At the LDA level, substitutional antimony on the copper site in a sheet of SnCuO₂ (x_Sb = 25%) shows a height between the outermost atoms of 2.239 Å, a mean distance from the doped site to its 4 nearest neighbours of 2.074 Å and a change in area per atom of 1.210 %.
According to PBE, a neutral Sb-on-Bi antisite (site 3 of 3) in a sheet of Bi3SbTe6 (20-atom cell) has a height between the outermost atoms of 7.496 Å, a mean outward shift of the defect site's first shell of neighbours of -0.056 Å and a largest shift of a host atom of 0.082 Å.
At the PBEsol level, substitutional cadmium on the aluminum site (next to 1 Al and 3 S) in a sheet of ordered AlSe₀.₅S₀.₅ (x_Cd = 4.17%) shows a height between the outermost atoms of 4.860 Å, a mean distance from the doped site to its 4 nearest neighbours of 2.567 Å and a change in area per atom of 1.345 %.
According to PBEsol, the neutral gallium vacancy in a sheet of GaGeTe (supercell size: 24 atoms) has a height between the outermost atoms of 8.401 Å, a mean outward shift of the defect site's first shell of neighbours of -0.115 Å and a largest shift of a host atom of 1.431 Å.
According to r²SCAN, a neutral Te vacancy (next to 2 Bi and 1 In) in a sheet of Bi2InSbTe6 (20-atom cell) has a height between the outermost atoms of 7.596 Å, a mean outward shift of the defect site's first shell of neighbours of 0.003 Å and a largest shift of a host atom of 0.525 Å.
At the r²SCAN level, substitutional phosphorus on the selenium site in a sheet of NbSSe (x_P = 8.33%) (remark: doubtful: the cells may differ in a second way, such as a distortion that only some of them made, so their differences needn't come from the stated change) shows a height between the outermost atoms of 3.397 Å and a change in area per atom of 0.207 %.
At the PBE level, Mn substituting for Bi in a sheet of BiSbSe3 (14.3% Mn) shows a height between the outermost atoms of 7.020 Å, a mean distance from the doped site to its 6 nearest neighbours of 2.646 Å and a change in area per atom of -1.380 %.
According to PBEsol, a neutral Sb vacancy in a sheet of GeBiSbTe4 (28-atom cell) has a height between the outermost atoms of 10.90 Å, a mean outward shift of the defect site's first shell of neighbours of -0.109 Å and a largest shift of a host atom of 0.443 Å.
According to r²SCAN, a neutral molybdenum-on-sulfur antisite defect in a sheet of MoS₂ (supercell size: 36 atoms) has a height between the outermost atoms of 3.525 Å, a mean outward shift of the defect site's first shell of neighbours of 0.034 Å and a largest shift of a host atom of 0.112 Å.
According to PBE, a neutral Te vacancy (next to 3 Bi and 3 Sn) in a sheet of SnBiSbTe4 (28-atom cell) has a height between the outermost atoms of 11.14 Å, a mean outward shift of the defect site's first shell of neighbours of -0.121 Å and a largest shift of a host atom of 0.295 Å.
At the PBE level, substitutional arsenic on the sulfur site in a sheet of TlGaSSe (x_As = 11.1%) shows a height between the outermost atoms of 5.612 Å, a mean distance from the doped site to its 3 nearest neighbours of 2.493 Å and a change in area per atom of -1.287 %.
At the PBEsol level, a neutral W vacancy in a sheet of WS2 (under +1.2% of biaxial strain in its plane, 36-atom cell) shows a height between the outermost atoms of 3.127 Å, a mean outward shift of the defect site's first shell of neighbours of 0.068 Å and a largest shift of a host atom of 0.083 Å.